Simulation summary

Task: estimate the r2SCAN+rVV10 result for a substrate-free Hf0.5Zr0.5O2 film 5 cation layers thick, cut parallel to the (111) plane of the monoclinic P21/c crystal (Hf and Zr ordered in alternating planes, 1 × (O → 2 F) per face per 49 Å² surface cell) (remark: not checked against measurements).
Answer: γ_surf (mean of both faces, relative to the crystal and free HF and H2O at 0 K) 0.83 J/m^2, energy above the monoclinic bulk (space group P21/c), with HF and H2O referenced to the free molecules at 0 K 254.6 meV per cation, reaction energy relative to the bare film per O replaced by 2 F, consuming HF and releasing H2O (negative if favorable) -2.479 eV, abs(E_vac(top face) − E_vac(bottom face)) 0.03 eV and ionization potential change ΔI compared with the bare slab (bulk valence band top to vacuum level, both faces averaged) 0.69 eV